When a BaNb4O6(101) slab [P4/mmm, tetragonal] (top layer NbO2, then NbO2 and BaNb) is calculated with DFT (r2SCAN), the work function is 3.4 eV.
We ran DFT (r2SCAN) on a Sc3InS(001) slab [Pnma, orthorhombic] (top layer Sc, then S) and found that its work function is 3.3 eV.
When a Fe2NiGa inverse Heusler alloy(111) slab (top layer Fe, then Ni) is calculated with DFT (r2SCAN), the work function is 4.1 eV.
When a La4AlSi3(001) slab [Pmm2, orthorhombic] (top layer La, then Si, Si, La and La) is calculated with DFT (r2SCAN), the work function is 2.2 eV.
We ran DFT (r2SCAN) on the (0001) surface of Ti2GaC MAX phase [P63/mmc] (ending in Ti over C) and found that its work function is 4.7 eV.
When a Nb5Mn4P4(121) slab [I4/m, tetragonal] (top layer Mn, then P and Mn) is calculated with DFT (r2SCAN), the work function is 3.8 eV.
We ran DFT (r2SCAN) on a LaPdAsO(001) slab [P4/nmm, tetragonal] (top layer As, then 2 Pd) and found that its work function is 4.5 eV.
We ran DFT (r2SCAN) on a Zr3O(10-10) slab [P6_322, hexagonal] (top layer 2 Zr, then Zr2O) and found that its work function is 3.0 eV.
We ran DFT (r2SCAN) on the (001) surface of alpha-RuP4 [P21/c] (ending in 2 P over P) and found that its work function is 5.3 eV.
When a Bi3O2Se3(100) slab [I4/mmm, tetragonal] (top layer Bi3O2Se3, then Bi3O2Se3) is calculated with r²SCAN+rVV10, the work function is 4.5 eV.
When the (10-10) surface of LaPd6Ga4 [P-6m2] (ending in half a plane of La over Pd) is calculated with DFT (r2SCAN), the work function is 3.7 eV.
When a MgNb2S4(010) slab [Pnnm, orthorhombic] (top layer half a layer of Mg, then 2 S) is calculated with DFT (r2SCAN), the work function is 2.5 eV.